* IrF6 adsorbed on Ir(211) precovered with 7.3 NH per nm², 1.09 nm² cell: optB88-vdW//rev-vdW-DF2 (remark: the same calculation in rev-vdW-DF2 missed its lab check on clean surfaces; includes a transfer of charge that depends on the cell, and is probably overstated) adsorption energy (negative if bound) -3.41 eV
* monoclinic HfO₂, space group P21/c, with Ca on 3.12% and Ta on 6.25% of cation sites, cell and ions relaxed to zero stress, single Hf₂₉Ta₂CaO₆₄ SQS cell: r2SCAN meta-GGA (remark: not checked against measurements) mean optical permittivity 4.58
* Ru(0001)-(2×2) with 0.25 ML of O in hcp sites, Cl atom (in Cl3Si; bonded to Si; Cl-Si 2.02 Å) of the adsorbed product of the step Si2Cl6 → SiCl3* + SiCl3* (SiCl3 = trichlorosilyl), coverage 0.99 × 10¹⁴ cm⁻²: r²SCAN ΔSCF on r²SCAN+rVV10 geometries (remark: its lab check passed, but had no case like this; the product may have lower forms) core-level Cl 2p3/2 binding energy (from the Fermi level, calibrated to one measured line) 200.20 eV
* the aqueous oxidation of the Ge-Si bond of GeH3-SiH3 (a cluster model of SiGe) by H2O2 with HCl, 3 further explicit waters, etchant at 1 mol/L, its parts already together, one-step oxidation: PBE0-D3(BJ)/SMD//B3LYP-D4 (remark: this method missed its lab check) Gibbs energy of the reactant complex relative to the separated reactants (25 °C) 30.9 kJ/mol, Gibbs energy of the transition state relative to the separated reactants (Ge-O forms, Si-O forms, Ge-Si breaks, O-O breaks and 2 H transfers, 25 °C) 130.2 kJ/mol, Gibbs energy of the product complex relative to the separated reactants (25 °C) -392.5 kJ/mol